| Compound | Space group | Theory | Remark | Result |
|---|---|---|---|---|
| CSc₂ | Fd-3m | r2SCAN | - | mean Sc Bader volume 13.6 Å3; mean C Bader volume 18.9 Å3 |
| MgRh₆Y₅ | Immm | r2SCAN | - | interband part of Im ε(ω) at a photon energy of 3 eV 8.9; interband part of Im ε(ω) at a photon energy of 5 eV 11 |
| RuSSe | Pmn2₁ | r2SCAN | - | electron effective mass mn* (density of states) 0.90 m_0; electron effective density of states (Nc) at 300 K 2.1e+19 per cm³; splitting between the lowest and second-lowest conduction bands 0.80 eV; mh* 1.0 m_0; hole DOS mass mdh 2.4 m_0; NV (300 K) 9.2e+19 per cm³ |
| Ca₂PPd₂ | C2/c | r2SCAN | - | reflectance at 450 nm 46 %; reflectance at 550 nm 44 %; reflectance at 633 nm 48 %; reflectance at 650 nm 48 % |
| Mg(NH3)2Br2 | Pnma | r2SCAN+rVV10 | - | 2p-projected electron count per N site in the occupied bands 4.4; N 2p-band center vs. VBM (occupied states) -4.83 eV; 1s-projected electron count per H site in the occupied bands 0.5; H 1s-band center vs. VBM (occupied states) -6.13 eV; 4p-projected electron count per Br site in the occupied bands 5.7; Br 4p-band center vs. VBM (occupied states) -0.95 eV |
| MgIrGe | Pnma | r2SCAN | metallic, and in good metals electrons carry most of the heat | ratio of bulk modulus to shear modulus 2.88; longitudinal sound velocity 4.63 km s⁻¹; transverse acoustic velocity 2.26 km s⁻¹; average speed of sound 2.54 km s⁻¹; Debye temperature 298 K; glass limit of κ_lat 0.79 W/m·K |
| Ir₂Mg₂Si | P4/mbm | r2SCAN | - | real part of the dielectric constant at a wavelength of 633 nm 12; dielectric loss factor ε″ at 633 nm wavelength 9.7 |
| AmBaCaO₆Sb | C2/c | r2SCAN | - | net magnetization 0.60 Bohr magnetons per atom |
| LaMg₃Pt | P2₁/m | r2SCAN | - | mean La Bader volume 24.8 Å3; mean Mg Bader volume 17.1 Å3; mean Pt Bader volume 42.8 Å3 |
| Ni₅Si₄Sr₂ | C2/m | r2SCAN | - | interband part of Im ε(ω) at a photon energy of 0.5 eV 57; interband part of Im ε(ω) at a photon energy of 0.75 eV 30; interband part of Im ε(ω) at a photon energy of 1 eV 23; interband part of Im ε(ω) at a photon energy of 1.25 eV 17; interband part of Im ε(ω) at a photon energy of 1.5 eV 17; interband part of Im ε(ω) at a photon energy of 2 eV 13 |
| Cl₆K₂RhTl | R-3 | r2SCAN+rVV10 shifted to the HSE06 gap | - | n⊥c (λ = 589 nm) 2.14; refractive index nc at 589 nm 2.07 |
| CaCrIrO₆ | P-31c | r2SCAN | - | principal EFG component Vzz at the Ca site -1.10 ×10²¹ V/m²; calcium electric field gradient (EFG) asymmetry parameter 0.42; absolute value of eQV_zz/h at the calcium nucleus 1.08 MHz; frequency of the uppermost Ca NQR line 0.227 MHz; principal EFG component Vzz at the Cr site 0.71 ×10²¹ V/m²; chromium electric field gradient (EFG) asymmetry parameter 0.60 |